Computed values

compound  symmetry  case  functional  electron affinity χ [eV]
AlGeTe3  -  neutral aluminum vacancy defect in a sheet, 40 atoms per supercell  HSE06  5.4
MoTlOCl4  -  substitutional phosphorus impurity at the oxygen site in a sheet, 1/4 substitution  HSE06  5.3
ScIn3GaN5  R3m  (11-20) surface, 6.9 Å film  HISS  3.5
KLaS2  R-3m  (11-20) facet, 6.4 Å thick  HSE06  1.9
BeCu2Br4  I-42m  (100) facet, 5.6 Å thick  SCAN+rVV10  3.0
SnPt3S8  P2/m  sheet, 1 layer  rVV10  4.9
ZrGeO4  I41/amd  (110) surface, 9.5 Å film  HSE06  3.5
In2GaAl2As5  Imm2  (010) facet, 8.3 Å thick  HSE06  3.8